DFT results

Q: What does r2SCAN+rVV10 give for monoclinic La2C2N (space group C2/m, no. 12)?
A: The formation energy is -0.79 eV/atom.

Q: What does r2SCAN+U give for rhombohedral Rb2Ba4Mn5TeO18 (space group R-3m, no. 166) (remark: the magnetic order is undecided)?
A: The largest atomic moment is 2.60 μB, the magnetisation is 0.09 T and the lead of parallel spins over the best other order is -70 meV per magnetic atom.

Q: What does r2SCAN give for tetragonal yttrium oxyhydroxide (space group I4/m, no. 87)?
A: The calculated band gap is 3.87 eV.

Task: estimate the r2SCAN+U+rVV10 result for the (001) surface of Fe9O10 (space group P-1).
Answer: ionization energy 4.60 eV